At the r2SCAN+rVV10 level, intermetallic Zr4CoAg (space group P4/mmm, tetragonal) shows a volume of 19.8 Å³ per atom. According to rev-vdW-DF2, intermetallic HfZr2 (space group P6/mmm, hexagonal) (remark: without LO-TO splitting) has a highest zone-center phonon of 168 cm⁻¹. At the DFT-r2SCAN level, BaSr2O3 (space group Immm) (remark: doubtful) shows a hole mass (harmonic mean over directions) of 1.392 m_e. According to DFT-PBEsol, the zinc cobalt nitride Zn3CoN (space group P4/mmm, tetragonal) (under uniaxial strain of +1% in the [001] direction) has a lowest optical phonon at the zone centre (negative if imaginary) of -129.4 cm⁻¹. At the OFR2 level, intermetallic ScPd4ZnGa2 (space group P4/mmm, tetragonal) shows a density of states within about 0.2 eV of the Fermi level of 0.485 states/eV per atom. According to mBJ, Al3 As2 P1 (space group Imm2, orthorhombic) (remark: doubtful) has an electron effective mass of 0.36 electron masses. According to r2SCAN+SOC, intermetallic BaAuGaSn2 (space group I4mm, tetragonal) has a volume of 26.1 Å³ per atom. According to DFT-PBEsol, the tin zinc selenide Sn3ZnSe4 (space group Amm2, orthorhombic) (at the lattice parameters of Cd3ZnSe4) has a density of states within about 0.2 eV of the Fermi level of 0.277 states/eV per atom.